| Formula | Space group | System | Functional | Remark | Ideal shear strength (estimated at the r2SCAN peak strain) [GPa] |
|---|---|---|---|---|---|
| GaSb | F-43m, no. 216 | under a constant hydrostatic tension of 2 GPa, in shear on (111) along [11-2], other stresses relaxed, stress and strain counted from the hydrostatic state | HSE06 on r²SCAN geometries | not checked against measurements; a rough estimate, from a coarse k-mesh | 4.42 |